Computed values

Within r2SCAN meta-GGA, intermetallic SrCaSn (space group Pnma) (temperature: 300, doping: 18) is found to have a complexity factor Nv*K* at 300 K for electron doping of 10¹⁸ cm⁻³ of 1.7, an n-type power factor anisotropy at 300 K (best-axis peak over worst-axis value at the same doping) of 2.3, a hole complexity factor at p = 10¹⁸ cm⁻³ and T = 300 K of 1.8 and a best-to-worst-axis S²σ ratio at 300 K, at the hole concentration that maximizes the best-axis S²σ of 9.6.